Computed values

InGaZnO<sub>4</sub> with an amorphous structure, O atom (bonded to 2 In and 1 Zn; 2.72 Å from the defect) at interstitial H (charge -1; as H on metal; nearest metals Zn at 1.7 Å, Ga at 1.9 Å, In at 3.0 Å, In at 3.3 Å and Zn at 3.4 Å)
functional: DFT-r2SCAN
remark: such values missed their lab check; a learned potential made the glass; usually not the lowest form at this charge
¹⁷O NMR quadrupolar coupling parameter C_Q: 4.54 MHz
η<sub>Q</sub>: 0.55

amorphous In-Ga-Zn-O (In:Ga:Zn = 1:1:4), Zn atom (bonded to 4 O; 2.97 Å from the defect) at interstitial H (charge -1; as H on metal; nearest metals Ga at 1.6 Å, Zn at 2.6 Å, Zn at 2.9 Å, Zn at 3.0 Å and Zn at 3.0 Å)
functional: DFT-r2SCAN
remark: such values missed their lab check; a learned potential made the glass; usually not the lowest form at this charge
⁶⁷Zn quadrupolar coupling constant C_Q: -22.7 MHz
η<sub>Q</sub>: 0.45